{"compound": "LiAlTe2", "space_group": "I-42d", "system": "on the lattice of LiGaTe2", "method": "PBE", "⟨dNN⟩ [Å]": 2.684, "average distance from the Al site to its 4 nearest neighbors [Å]": 2.651}
{"compound": "Cd8SSe7", "space_group": "Pm", "system": "applied [100]–[001] shear of +2.25%", "method": "PBEsol", "⟨dNN⟩ [Å]": 2.609, "shortest Se–X distance (X in the first shell) [Å]": 2.627, "maximum first-shell bond length around selenium [Å]": 2.653}
{"compound": "CdZnSe2", "space_group": "R3m", "system": "biaxially strained by +2% in the (0001) plane, cell otherwise fixed", "method": "LDA", "⟨dNN⟩ [Å]": 2.493, "shortest Cd–X distance (X in the first shell) [Å]": 2.601, "maximum first-shell bond length around cadmium [Å]": 2.625}
{"compound": "RbBi2", "space_group": "Fd-3m", "system": "biaxially strained by +2% in the (001) plane, cell otherwise fixed", "method": "PBE", "⟨dNN⟩ [Å]": 3.660, "shortest Rb–X distance (X in the first shell) [Å]": 4.042, "maximum first-shell bond length around rubidium [Å]": 4.263}
{"compound": "WMo4", "space_group": "Fmmm", "system": "biaxially strained by +2% in the (001) plane, cell otherwise fixed", "method": "PBE", "⟨dNN⟩ [Å]": 2.757, "shortest W–X distance (X in the first shell) [Å]": 2.763, "maximum first-shell bond length around tungsten [Å]": 2.800}
{"compound": "Al4Br7", "space_group": "R-3m", "system": "lattice parameters set to In4Br7 values", "method": "r2SCAN", "⟨dNN⟩ [Å]": 2.562, "mean distance between the Al site and its first-shell neighbors [Å]": 2.873}
{"compound": "TiRuIrAl", "space_group": "P4mm", "system": "biaxially strained by +3.6% in the (110) plane, cell otherwise fixed", "method": "PBEsol", "⟨dNN⟩ [Å]": 2.629, "shortest Ti–X distance (X in the first shell) [Å]": 2.606, "maximum first-shell bond length around titanium [Å]": 3.185}
{"compound": "HfTi3Si4", "space_group": "Pm", "system": "applied [100]–[010] shear of +0.75%", "method": "r2SCAN", "⟨dNN⟩ [Å]": 2.493, "shortest Hf–X distance (X in the first shell) [Å]": 2.636, "maximum first-shell bond length around hafnium [Å]": 2.867}
{"compound": "elpasolite Cs2InAgCl6", "system": "lattice parameters set to Cs2GdAgCl6 values", "method": "PBEsol", "⟨dNN⟩ [Å]": 2.819, "average distance from the In site to its 6 nearest neighbors [Å]": 2.563}
{"compound": "In3Ga3P5As", "space_group": "P3m1", "system": "applied [1-100]–[0001] shear of +4.5%", "method": "PBE", "⟨dNN⟩ [Å]": 2.459, "shortest In–X distance (X in the first shell) [Å]": 2.526, "maximum first-shell bond length around indium [Å]": 2.651}
{"compound": "In2Sb2SeTe5", "space_group": "Pm", "system": "on the lattice of As2Sb2SeTe5", "method": "PBE+D3(BJ)", "⟨dNN⟩ [Å]": 2.891, "average distance from the In site to its 6 nearest neighbors [Å]": 2.925}
{"compound": "TiSiN", "space_group": "I41md", "system": "biaxially strained by +1.6% in the (001) plane, cell otherwise fixed", "method": "PBE", "⟨dNN⟩ [Å]": 1.953, "shortest N–X distance (X in the first shell) [Å]": 1.885, "maximum first-shell bond length around nitrogen [Å]": 2.161}
{"compound": "WMoS2Se2", "space_group": "P3m1", "system": "biaxially strained by +3% in the (0001) plane, cell otherwise fixed", "method": "PBE+D3(BJ)", "⟨dNN⟩ [Å]": 2.471, "shortest W–X distance (X in the first shell) [Å]": 2.435, "maximum first-shell bond length around tungsten [Å]": 2.550}
{"compound": "SnZn3S2Se2", "system": "two-dimensional (2D) nanosheet", "method": "PBE", "⟨dNN⟩ [Å]": 2.453, "separation of the outermost nuclei along the surface normal [Å]": 3.178, "lattice constant a [Å]": 3.849, "lattice parameter b [Å]": 7.472, "average distance from the Zn site to its 3 nearest neighbors [Å]": 2.465}
{"compound": "Zr3TiN4", "space_group": "R-3m", "system": "-3% biaxial strain in the (0001) plane, other dimensions held", "method": "PBEsol", "⟨dNN⟩ [Å]": 2.178, "shortest Zr–X distance (X in the first shell) [Å]": 2.217, "maximum first-shell bond length around zirconium [Å]": 2.222}
{"compound": "Hf3Zr3N4", "space_group": "Cm", "system": "+2% uniaxial deformation along [001], cell otherwise fixed", "method": "PBEsol", "⟨dNN⟩ [Å]": 2.260, "shortest Zr–X distance (X in the first shell) [Å]": 2.276, "maximum first-shell bond length around zirconium [Å]": 2.329}
{"compound": "W2Se3S", "system": "two-dimensional (2D) nanosheet, εxx = +3%, other strain components zero, x ∥ shortest lattice vector", "method": "PBE", "⟨dNN⟩ [Å]": 2.484, "separation of the outermost nuclei along the surface normal [Å]": 3.417, "shortest W–X distance (X in the first shell) [Å]": 2.411, "maximum first-shell bond length around tungsten [Å]": 2.573}
{"compound": "Al6N5P", "space_group": "P3m1", "system": "lattice parameters set to Ga6N5P values", "method": "r2SCAN", "⟨dNN⟩ [Å]": 1.974, "mean distance between the Al site and its first-shell neighbors [Å]": 1.975}
{"compound": "MoSi7C8", "space_group": "R3m", "system": "+1% uniaxial strain along [0001], other dimensions held", "method": "r2SCAN", "⟨dNN⟩ [Å]": 1.899, "shortest Mo–X distance (X in the first shell) [Å]": 2.015, "maximum first-shell bond length around molybdenum [Å]": 2.131}
{"compound": "delafossite CuRhO2", "space_group": "R-3m", "system": "+2.25% shear strain between [0001] and [1-100]", "method": "PBEsol", "⟨dNN⟩ [Å]": 1.879, "shortest O–X distance (X in the first shell) [Å]": 1.827, "maximum first-shell bond length around oxygen [Å]": 2.036}
{"compound": "Mo3Ru5", "space_group": "Pmm2", "system": "biaxially strained by +3% in the (001) plane, cell otherwise fixed", "method": "r2SCAN", "⟨dNN⟩ [Å]": 2.738, "shortest Mo–X distance (X in the first shell) [Å]": 2.726, "maximum first-shell bond length around molybdenum [Å]": 2.884}
{"compound": "Ba2TiTaO6", "space_group": "P4/mmm", "system": "+1.12% shear strain between [100] and [001]", "method": "PBE", "⟨dNN⟩ [Å]": 2.181, "shortest Ta–X distance (X in the first shell) [Å]": 2.015, "maximum first-shell bond length around tantalum [Å]": 2.037}
{"compound": "Ta3WSi2", "space_group": "C2", "system": "applied [001]–[010] shear of +2.4%", "method": "r2SCAN", "⟨dNN⟩ [Å]": 2.563, "shortest W–X distance (X in the first shell) [Å]": 2.537, "maximum first-shell bond length around tungsten [Å]": 3.309}
{"compound": "HfSi3O8", "space_group": "P2/m", "system": "lattice parameters set to GeSi3O8 values", "method": "PBE", "⟨dNN⟩ [Å]": 1.780, "average distance from the Hf site to its 6 nearest neighbors [Å]": 2.001}
{"compound": "ilmenite MgSnO3", "system": "biaxially strained by -1.5% in the (0001) plane, cell otherwise fixed", "method": "PBEsol", "⟨dNN⟩ [Å]": 2.025, "shortest O–X distance (X in the first shell) [Å]": 2.023, "maximum first-shell bond length around oxygen [Å]": 2.158}
{"compound": "PtNiO4", "space_group": "C2/m", "system": "biaxially strained by -3% in the (100) plane, cell otherwise fixed", "method": "PBE+D3(BJ)", "⟨dNN⟩ [Å]": 1.901, "shortest O–X distance (X in the first shell) [Å]": 1.869, "maximum first-shell bond length around oxygen [Å]": 2.005}
{"compound": "Ni3PdSi4", "space_group": "Pm", "system": "+2.4% uniaxial deformation along [010], cell otherwise fixed", "method": "PBEsol", "⟨dNN⟩ [Å]": 2.311, "shortest Si–X distance (X in the first shell) [Å]": 2.248, "maximum first-shell bond length around silicon [Å]": 2.799}
{"compound": "NbWO4", "space_group": "Cmmm", "system": "+4.5% shear strain between [001] and [100]", "method": "PBEsol", "⟨dNN⟩ [Å]": 1.993, "shortest O–X distance (X in the first shell) [Å]": 1.959, "maximum first-shell bond length around oxygen [Å]": 2.083}
{"compound": "IrRhAl2", "space_group": "P4/mmm", "system": "biaxially strained by +2% in the (001) plane, cell otherwise fixed", "method": "r2SCAN", "⟨dNN⟩ [Å]": 2.616, "shortest Ir–X distance (X in the first shell) [Å]": 2.629, "maximum first-shell bond length around iridium [Å]": 2.629}
{"compound": "Pb2SbNbO6", "space_group": "Amm2", "system": "biaxially strained by +2% in the (010) plane, cell otherwise fixed", "method": "PBE", "⟨dNN⟩ [Å]": 2.000, "shortest O–X distance (X in the first shell) [Å]": 1.827, "maximum first-shell bond length around oxygen [Å]": 1.984}
{"compound": "SnSiGe", "space_group": "Cm", "system": "biaxially strained by +1.6% in the (100) plane, cell otherwise fixed", "method": "PBE", "⟨dNN⟩ [Å]": 2.520, "shortest Ge–X distance (X in the first shell) [Å]": 2.446, "maximum first-shell bond length around germanium [Å]": 2.710}
{"compound": "AgGaSeTe", "space_group": "P3m1", "system": "lattice parameters set to AuGaSeTe values", "method": "PBEsol", "⟨dNN⟩ [Å]": 2.484, "average distance from the Ag site to its 4 nearest neighbors [Å]": 2.605}